DFT results

Crystal, Theory, Ti-F distance to the leaving ligand in the reactant [Å], Total Wiberg-Mayer bond order to the leaving ligand, Relaxed force constant of the bond that breaks [N/m], Bader charge on the leaving ligand in the reactant [e], Electronic dissociation energy to unrelaxed fragments [kJ/mol]
gas-phase reaction TiF2(OH)2 → TiF(OH)2 + F, PBE0-D3(BJ), 1.761, 0.84, 429, -0.65, 589
gas-phase reaction TiF → Ti + F, PBE0-D3(BJ), 1.798, 0.80, 357, -0.74, 590
gas-phase reaction TiF3 → TiF2 + F, PBE0-D3(BJ), 1.770, 0.83, 420, -0.68, 614